Computed values

AuCuY<sub>10</sub> (I4/mmm) by PBEsol → C<sub>33</sub> 59.89 GPa, C<sub>44</sub> 34.74 GPa, Poisson's ratio ν<sub>H</sub> in the Hill approximation 0.285, isotropic aggregate V<sub>P</sub> 3.770 km s⁻¹, S-wave velocity of the polycrystalline material 2.067 km s⁻¹, elastic-constant Debye temperature T<sub>D</sub> 226.2 K
O<sub>6</sub>PbSW (P3) by r2SCAN → C<sub>33</sub> 46.45 GPa, C<sub>44</sub> 27.11 GPa, Poisson's ratio ν<sub>H</sub> in the Hill approximation 0.279, isotropic aggregate V<sub>P</sub> 3.506 km s⁻¹, S-wave velocity of the polycrystalline material 1.941 km s⁻¹, elastic-constant Debye temperature T<sub>D</sub> 262.7 K
WV2S6 (R-3) by rVV10 → C<sub>33</sub> 51.30 GPa, C<sub>44</sub> 14.34 GPa, Poisson's ratio ν<sub>H</sub> in the Hill approximation 0.242
IrLaOSi (P4/nmm) by PBEsol → C<sub>33</sub> 349.6 GPa, C<sub>44</sub> 57.75 GPa, Poisson's ratio ν<sub>H</sub> in the Hill approximation 0.303, isotropic aggregate V<sub>P</sub> 5.301 km s⁻¹, S-wave velocity of the polycrystalline material 2.820 km s⁻¹, elastic-constant Debye temperature T<sub>D</sub> 370.5 K
In<sub>2</sub>Rh<sub>2</sub>Sn (P-3m1) by PBEsol → C<sub>33</sub> 230.4 GPa, C<sub>44</sub> 53.26 GPa, Poisson's ratio ν<sub>H</sub> in the Hill approximation 0.325, isotropic aggregate V<sub>P</sub> 4.637 km s⁻¹, S-wave velocity of the polycrystalline material 2.361 km s⁻¹, elastic-constant Debye temperature T<sub>D</sub> 296.1 K
CaNTl (P4/nmm) by PBEsol → C<sub>33</sub> 111.2 GPa, C<sub>44</sub> 43.62 GPa, Poisson's ratio ν<sub>H</sub> in the Hill approximation 0.261, isotropic aggregate V<sub>P</sub> 3.905 km s⁻¹, S-wave velocity of the polycrystalline material 2.220 km s⁻¹, elastic-constant Debye temperature T<sub>D</sub> 276.4 K
Al<sub>2</sub>NbW<sub>5</sub> (P-4m2) by PBEsol → C<sub>33</sub> 483.3 GPa, C<sub>44</sub> 118.5 GPa, Poisson's ratio ν<sub>H</sub> in the Hill approximation 0.264, isotropic aggregate V<sub>P</sub> 5.546 km s⁻¹, S-wave velocity of the polycrystalline material 3.141 km s⁻¹, elastic-constant Debye temperature T<sub>D</sub> 417.6 K
Ca<sub>2</sub>Pd<sub>3</sub>Si (R-3m) by PBEsol → C<sub>33</sub> 198.3 GPa, C<sub>44</sub> 25.85 GPa, Poisson's ratio ν<sub>H</sub> in the Hill approximation 0.325, isotropic aggregate V<sub>P</sub> 4.972 km s⁻¹, S-wave velocity of the polycrystalline material 2.530 km s⁻¹, elastic-constant Debye temperature T<sub>D</sub> 323.6 K
CuGePS (R3m) by HISS → C<sub>33</sub> 184.1 GPa, C<sub>44</sub> 46.27 GPa, Poisson's ratio ν<sub>H</sub> in the Hill approximation 0.262, isotropic aggregate V<sub>P</sub> 5.979 km s⁻¹, S-wave velocity of the polycrystalline material 3.395 km s⁻¹, elastic-constant Debye temperature T<sub>D</sub> 423.8 K
AgPdY<sub>2</sub> (P4/mmm) by optPBE-vdW → C<sub>33</sub> 103.7 GPa, C<sub>44</sub> 30.65 GPa, Poisson's ratio ν<sub>H</sub> in the Hill approximation 0.333, isotropic aggregate V<sub>P</sub> 4.045 km s⁻¹, S-wave velocity of the polycrystalline material 2.026 km s⁻¹, elastic-constant Debye temperature T<sub>D</sub> 238.0 K
BaPt<sub>2</sub>ScZn (I-4m2) by PBEsol → C<sub>33</sub> 130.0 GPa, C<sub>44</sub> 24.05 GPa, ħω_p (directional average) 3.427 eV, ħω_p,ab 3.204 eV, c-axis unscreened plasma energy 3.834 eV, ρ<sub>0λ</sub> averaged over transport directions 19.19 10⁻¹⁶ Ω m²
AlCdSbTe (R3m) by r2SCAN → C<sub>33</sub> 92.78 GPa, C<sub>44</sub> 19.58 GPa, Poisson's ratio ν<sub>H</sub> in the Hill approximation 0.296, isotropic aggregate V<sub>P</sub> 3.925 km s⁻¹, S-wave velocity of the polycrystalline material 2.113 km s⁻¹, elastic-constant Debye temperature T<sub>D</sub> 221.1 K
MgPd<sub>2</sub>Sc<sub>3</sub> (P4/mmm) by HISS → C<sub>33</sub> 103.8 GPa, C<sub>44</sub> 50.62 GPa, Poisson's ratio ν<sub>H</sub> in the Hill approximation 0.263, isotropic aggregate V<sub>P</sub> 5.225 km s⁻¹, S-wave velocity of the polycrystalline material 2.963 km s⁻¹, elastic-constant Debye temperature T<sub>D</sub> 363.4 K
Sn2Pb5Si (P3m1) by HSE06 → C<sub>33</sub> 63.33 GPa, C<sub>44</sub> 14.66 GPa, Poisson's ratio ν<sub>H</sub> in the Hill approximation 0.315, isotropic aggregate V<sub>P</sub> 2.757 km s⁻¹, S-wave velocity of the polycrystalline material 1.433 km s⁻¹, elastic-constant Debye temperature T<sub>D</sub> 143.5 K
PPd<sub>5</sub>Ti (P4/mmm) by HSE06 → C<sub>33</sub> 287.1 GPa, C<sub>44</sub> 59.94 GPa, Poisson's ratio ν<sub>H</sub> in the Hill approximation 0.367, isotropic aggregate V<sub>P</sub> 5.193 km s⁻¹, S-wave velocity of the polycrystalline material 2.379 km s⁻¹, elastic-constant Debye temperature T<sub>D</sub> 325.1 K
Pt<sub>2</sub>SSe<sub>5</sub>Sn (P3m1) by rVV10 → C<sub>33</sub> 36.41 GPa, C<sub>44</sub> 14.73 GPa, Poisson's ratio ν<sub>H</sub> in the Hill approximation 0.285